DFT results

Calculations on a (110)-oriented surface of Pb2Te7O16 (C2) with r²SCAN yield a γ_surf of 0.4 J/m².

With r²SCAN, we obtain for the (10-10) surface of Mo2CrHg3B6P12 (P-62m) (no spin) a γ_surf of 1.5 J/m².

With r²SCAN, we obtain for a (10-11)-oriented surface of AuCu9Ca2 (P-6m2) a γ_surf of 1.3 J/m².

With r²SCAN, we obtain for a (40-3)-oriented surface of Sc3TlTe5 (C2/m) a γ_surf of 0.3 J/m².

With r²SCAN, we obtain for a (11-1)-oriented surface of TaTiO3N (P21) (remark: may be polar) a γ_surf of 1.3 J/m².

Calculations on a (010)-oriented surface of SnRb2Te4 (P21/c) with r²SCAN+rVV10 yield a γ_surf of 0.2 J/m².

With r²SCAN, we obtain for a (0001)-oriented surface of GaNi3Te2 (P63/mmc) (spin polarization neglected) a γ_surf of 0.1 J/m².

Calculations on a (530)-oriented surface of ordered InAs0.2P0.8 (Cmc21) with r²SCAN+rVV10 yield a γ_surf of 0.7 J/m².

Calculations on a (120)-oriented surface of Cs2Te2S (P21) with r²SCAN+rVV10 yield a γ_surf of 0.3 J/m².

With r²SCAN+rVV10, we obtain for a (100)-oriented surface of PtRh3Y3LaSbTe3 (Amm2) a γ_surf of 1.3 J/m².

Calculations on a (111)-oriented surface of C15 Pt2Er with r²SCAN yield a γ_surf of 1.7 J/m².

With r²SCAN, we obtain for a (101)-oriented surface of Li2O (I41/amd) a γ_surf of 0.7 J/m².

With r²SCAN+U, we obtain for the (111) surface of Cu2Ta4O11 (C2221) a γ_surf of 1.2 J/m².

With r²SCAN, we obtain for a (011)-oriented surface of InRh2P (Pmmn) a γ_surf of 1.3 J/m².

With r²SCAN, we obtain for a (010)-oriented surface of AuAgTl2Ge2Te6 (C2/c) a γ_surf of 0.2 J/m².

With r²SCAN, we obtain for a (10-17)-oriented surface of LaBaSbSe (R3m) a γ_surf of 0.6 J/m².

With r²SCAN+rVV10, we obtain for a (100)-oriented surface of Zn2SiO4-III a γ_surf of 1.1 J/m².

With r²SCAN, we obtain for a (31-42)-oriented surface of RhLa6O12 (R-3) (remark: may be polar) a γ_surf of 0.9 J/m².

With r²SCAN, we obtain for a (001)-oriented surface of Re2TlKO8 (I-4) a γ_surf of 0.2 J/m².

Calculations on a (001)-oriented surface of α-CaSiN2 with r²SCAN yield a γ_surf of 1.5 J/m².

Calculations on a (110)-oriented surface of Ir2GeTe (Pmc21) with r²SCAN+rVV10 yield a γ_surf of 0.9 J/m².

Calculations on a (11-20)-oriented surface of BeNi2Si2 (P-3m1) (spin polarization neglected) with r²SCAN yield a γ_surf of 1.7 J/m².

With r²SCAN, we obtain for a (10-2)-oriented surface of Al4MgTe7 (P21) a γ_surf of 0.2 J/m².

Calculations on the (110) surface of CuGaSi2As4 (I-42m) with r²SCAN (remark: may be polar) yield a γ_surf of 0.8 J/m².